Computed values

Crystal & Symmetry & Theory & Volume [Å³ per atom] \\
\hline
YBiOS2 & Ima2 & SevenNet-0 (machine-learned potential) & 20.9 \\